{"compound": "Fr₂Na₃Br₅", "space_group": "C2/m, No. 12", "system": "neutral Na-site vacancy (6-fold site), supercell size: 30 atoms", "method": "DFT (PBEsol)", "net magnetic moment of the simulation cell (spin only) [μ_B]": 0.933, "largest on-site spin moment [μ_B]": 0.149}